{"compound": "Te4S5", "space_group": "C2", "system": "(11-1) surface", "method": "r²SCAN+rVV10", "surface energy [J/m²]": 0.25}
{"compound": "Ba3Ru2O9", "space_group": "R-3c", "method": "DFT (r2SCAN)", "density [g/cm³]": 6.26, "energy above competing phases [meV/atom]": -18, "cohesive energy [eV/atom]": 5.20, "states at Fermi level [per eV per atom]": 0.48}
{"compound": "Cs2InBr3F2", "space_group": "P4/mmm", "method": "hybrid DFT (HSE06)", "theoretical least direct gap [eV]": 4.02, "theoretical band gap with spin-orbit coupling [eV]": 3.84}
{"compound": "NaSr2GdSn12O16", "space_group": "Pm", "method": "DFT (r2SCAN)", "density [g/cm³]": 5.70, "cohesive energy [eV/atom]": 4.69}
{"compound": "KCr3Ir2S8", "space_group": "C2/m", "method": "DFT (r2SCAN)", "bulk modulus [GPa]": 65}
{"compound": "Sr4CuSbTe3", "space_group": "P63/mmc", "method": "r²SCAN+rVV10", "density [g/cm³]": 5.14, "energy above competing phases [meV/atom]": 12, "cohesive energy [eV/atom]": 4.09}
{"compound": "RbKTi4W10Bi2", "space_group": "P4/nmm", "method": "r²SCAN+rVV10", "elongation of the equilibrium shape": 1, "flatness of the equilibrium shape": 14.00, "share of the equilibrium shape on its main form of face [%]": 88, "mean surface energy of the equilibrium shape [J/m²]": 0.38, "sphericity of the equilibrium shape": 0.37}
{"compound": "TmNi2Si2", "space_group": "I4/mmm", "system": "(001) surface", "method": "RPBE", "adsorption energy of H by RPBE [eV]": -0.16, "adsorption energy of S by RPBE [eV]": -2.80, "adsorption energy of H less that of S by RPBE [eV]": 2.64}
{"compound": "WReAlSi3", "space_group": "Amm2", "method": "DFT (r2SCAN)", "theoretical band gap [eV]": 0.00}
{"compound": "K2CuCl3", "space_group": "Pnma", "method": "r²SCAN+rVV10", "magnetic moment [μB per atom]": 0.00}
{"compound": "AgIn26As26I", "space_group": "F-43m", "method": "HSEsol", "formation energy [eV per atom]": -0.30}
{"compound": "Ca3Cd2O5", "space_group": "Immm", "method": "G0W0 with the Bethe-Salpeter equation (from r²SCAN)", "remark": "estimated for the indirect exciton, with the direct one at 3.82 eV", "theoretical optical gap by G0W0 and the Bethe-Salpeter equation [eV]": 3.46}